DFT results

## Co-Pt compound Co4Pt [I4/m]
DFT-r2SCAN results
ΔHf: -0.04 eV per atom